{"formula": "otherwise H-passivated Si(001)-2×1 surface", "case": "reaction SiH2Cl* → SiH* + HCl(g) (elimination from an adsorbed fragment; the group's Cl leaves with one of its own H atoms) at the two atoms of one dimer (Ge-SiH2Cl and Ge-H), 2.36 nm² cell", "xc": "rev-vdW-DF2//r²SCAN+rVV10", "remark": "not checked against measurements", "activation energy from the start of the reaction path [eV]": 2.69, "barrier for the back reaction of the adsorbed products [eV]": 0.31, "overall reaction barrier, maximum energy rise from any state to a subsequent state, including product desorption [eV]": 2.69}
{"formula": "gaseous Fe(NO)⁻", "case": "anion of: nitrosyliron", "xc": "ωB97M-V//ωB97X-D3(BJ)", "remark": "spin-contaminated", "spin multiplicity of the ground state": 3}